DFT results

[vdW-DF3-opt2] Mo3S4Te2 (P3m1), -3% biaxial strain in the (0001) plane: cell volume per atom = 20 Å³ per atom